ThHfC2 [R-3m] / DFT (PBEsol) / magnetic moment: 0.00 Bohr magnetons per atom
MgBe4TeSe4 [P21] / r2SCAN+rVV10 / magnetic moment: 0.00 Bohr magnetons per atom
tetragonal perovskite strontium stannate / HSE06 hybrid DFT / magnetic moment: 0.00 Bohr magnetons per atom
La2NiSn6 [Fm-3m] / r2SCAN meta-GGA / magnetic moment: 0.00 Bohr magnetons per atom
Mg2TiO2N [I4/mmm] / r2SCAN+rVV10 / magnetic moment: 0.00 Bohr magnetons per atom
BiGeTe2I [R3m] / r2SCAN+D4 / magnetic moment: 0.00 Bohr magnetons per atom
Tl3In2AlCl18 [P21212] / r2SCAN meta-GGA / magnetic moment: 0.00 Bohr magnetons per atom
Sr4La2Fe2Ga2O13 [Cmmm] / r2SCAN+U / magnetic moment: 0.00 Bohr magnetons per atom
mercuric chromate [Pmn21] / r2SCAN+U / magnetic moment: 0.00 Bohr magnetons per atom
ordered Mg0.4Cd0.6Se [I-4m2] / r2SCAN+rVV10 / magnetic moment: 0.00 Bohr magnetons per atom
La3Ni3Sb4 [I-43d] / r2SCAN meta-GGA / magnetic moment: 0.00 Bohr magnetons per atom
SrRuSn4 [I4/mcm] / r2SCAN meta-GGA / magnetic moment: 0.00 Bohr magnetons per atom